{"compound": "ScVSi2S2", "space_group": "P4mm", "method": "GGA-PBEsol", "electronic density of states near the Fermi level (within about 0.4 eV) [states/eV per atom]": 0.450}
{"compound": "KAlF4(100) surface", "space_group": "I-4m2", "system": "slab thickness = 7.3 Å", "method": "GGA-PBE", "surface energy σ [J/m2]": 0.15}
{"compound": "SnPbO2", "space_group": "P4mm", "method": "PET-OMat-S+D3(BJ) (machine-learned potential)", "K_0 [GPa]": 37}
{"compound": "YScAlN3", "space_group": "C2/m", "system": "(100) surface, 4.8 Å film", "method": "PET-OMat-S (machine-learned potential)", "surface energy σ [J/m2]": 2.04}
{"compound": "BiAsSeTe2", "space_group": "R3m", "system": "two-dimensional (2D) nanosheet, number of layers: 3", "method": "HSE06@PBE", "remark": "doubtful", "electron affinity χ [eV]": 4.50}
{"compound": "Sn2GeSi", "space_group": "R3m", "system": "(11-20) surface, 4.3 Å film, hydrogen-capped", "method": "PET-OMat-S (machine-learned potential)", "surface energy γ relative to the bulk crystal and gas-phase H2 [J/m2]": 0.264}
{"compound": "InBP2(11-20) surface", "space_group": "R3m", "system": "slab thickness = 7.4 Å", "method": "rSCAN", "electron affinity χ [eV]": 4.47}
{"compound": "ordered In0.75Ga0.25P(010) surface", "space_group": "Cm", "system": "slab thickness = 8.2 Å", "method": "GGA-PBEsol", "surface energy σ [J/m2]": 0.69}
{"compound": "Cs2PdCl4", "space_group": "P4/mmm", "system": "neutral Pd vacancy, 28-atom cell, from the pure elements", "method": "BLYP", "remark": "doubtful: it includes the strain energy of another functional's geometry", "formation energy [eV]": 3.33}
{"compound": "Mg3ZnSi4N8", "space_group": "P1", "method": "MACE-MPA-0 (machine-learned potential)", "G_Hill [GPa]": 104.1, "Young's modulus E in the Hill approximation [GPa]": 259.3, "highest zone-center phonon frequency of the computed cell [cm-1]": 911.4, "mixing enthalpy with respect to Pna21 ZnSiN2 and Pna21 MgSiN2 [meV per atom]": -3.323, "ν (Hill average)": 0.246, "longitudinal acoustic velocity (polycrystalline average) [km/s]": 9.415}
{"compound": "GeSi2N4", "space_group": "Pm", "method": "GGA-PBEsol", "lattice constant a [Å]": 7.741, "lattice constant b [Å]": 2.967, "c-axis lattice parameter [Å]": 7.770}
{"compound": "Zr2N(001) surface", "space_group": "P42/mnm", "system": "slab thickness = 8.2 Å", "method": "DFT-LDA", "vacuum work function [eV]": 2.72}
{"compound": "Pt3S4Se2", "space_group": "P-3m1", "method": "rVV10", "computed E_LUMO − E_HOMO [eV]": 0.000}
{"compound": "MnS", "space_group": "R-3m", "system": "Ag(Mn) center, site fraction 1/14", "method": "LAK", "net μ_spin per cell [Bohr magnetons]": 4, "maximum atom-resolved spin moment [Bohr magnetons]": 4.394}
{"compound": "K3AuO", "space_group": "Pm-3m", "system": "F(O) center, site fraction 1/7", "method": "GGA-PBEsol", "lattice constant a [Å]": 5.203, "doped-site bond distance d_avg, averaged over the 6 nearest neighbours [Å]": 2.677, "volume change per atom [%]": -0.110}
{"compound": "reidite (ZrSiO4)", "system": "V(O)[0] center, 24-atom cell, μ_i = μ_i(pure element)", "method": "LAK", "remark": "doubtful: it includes the strain energy of another functional's geometry", "formation energy [eV]": 6.26}
{"compound": "RbMg2AsSe", "space_group": "I-4m2", "system": "neutral As vacancy, under -1% of biaxial strain in the (001) plane (on the ordered crystal's own axes), 25-atom cell, from the pure elements", "method": "MACE-MPA-0 (machine-learned potential)", "formation energy [eV]": 2.77}
{"compound": "Mn2FeCo5", "space_group": "I4/mmm", "method": "MACE-MPA-0 (machine-learned potential)", "formation energy from the elements [eV per atom]": 0.02}
{"compound": "Sr3Fe2O5Br2", "space_group": "I4/mmm", "system": "Cd(Fe) center, site fraction 1/4", "method": "PBE+D3(BJ)", "remark": "not the ground state", "net μ_spin per cell [Bohr magnetons]": 12.89, "maximum atom-resolved spin moment [Bohr magnetons]": 3.334}
{"compound": "CuMgS2", "space_group": "C2/m", "method": "GGA-PBEsol", "electronic density of states near the Fermi level (within about 0.2 eV) [states/eV per atom]": 0.416, "mean magnitude of the group velocity on the Fermi surface [10⁵ m/s]": 4.575}
{"compound": "Co2Si", "space_group": "Pnma", "observed": "formation enthalpy = -115 kJ/mol (298 K)", "method": "PET-OMat-S (machine-learned potential)", "formation energy from the elements [eV per atom]": -0.46}
{"compound": "RhPbBi", "space_group": "Ima2", "method": "GGA-PBEsol", "lattice constant a [Å]": 5.922, "lattice constant b [Å]": 6.711, "c-axis lattice parameter [Å]": 6.711, "density ρ [g/cm³]": 12.93, "mean nearest-neighbour (NN) spacing [Å]": 2.905, "shortest interatomic distance [Å]": 2.904}
{"compound": "Al2NP", "space_group": "P3m1", "system": "S substituting for N, 1 in 9", "method": "MACE-MPA-0 (machine-learned potential)", "substitution energy E_sub [eV]": 0.01}
{"compound": "TaSi3C4", "space_group": "P3m1", "system": "neutral C vacancy (site 1 of 4), 32-atom cell", "method": "GFN1-xTB (tight binding)", "electronic density of states near the Fermi level (within about 0.4 eV) [states/eV per atom]": 0.247}
{"compound": "B2NP(11-20) surface", "space_group": "R3m", "system": "slab thickness = 5.8 Å", "method": "DFT-LDA", "ionization potential [eV]": 5.58}
{"compound": "GaAlNAs", "space_group": "P2221", "method": "r²SCAN", "remark": "doubtful", "electronic density of states near the Fermi level (within about 0.4 eV) [states/eV per atom]": 0.084}
{"compound": "anti-CdCl2-type Cs2O", "space_group": "R-3m", "system": "(11-20) surface, 14.4 Å film", "method": "TPSS", "ionization potential [eV]": 2.06}
{"compound": "Na2CdSi(110) surface", "space_group": "F-43m", "system": "slab thickness = 4.9 Å", "method": "GGA-PBE", "mean nearest-neighbour (NN) spacing [Å]": 2.804, "slab thickness between the outermost nuclei [Å]": 3.579, "shortest interatomic distance [Å]": 2.606}
{"compound": "GaB3Sb4", "space_group": "Pmm2", "method": "PBE+D3(BJ)", "computed band gap E_g [eV]": 0.00}
{"compound": "Si5C", "space_group": "I-4m2", "system": "neutral Cu interstitial, 30-atom cell, Si-rich", "method": "RPBE", "remark": "doubtful: it includes the strain energy of another functional's geometry", "formation energy [eV]": 1.22}
{"compound": "PdSi", "space_group": "P213", "system": "As substituting for Si, 1 in 16", "method": "r2SCAN+rVV10", "electronic density of states near the Fermi level (within about 0.4 eV) [states/eV per atom]": 0.352}
{"compound": "Rb4TiSe4", "space_group": "P-43m", "system": "neutral Rb vacancy, 36-atom cell", "method": "GGA-PBEsol", "net μ_spin per cell [Bohr magnetons]": 0.996, "maximum atom-resolved spin moment [Bohr magnetons]": 0.133}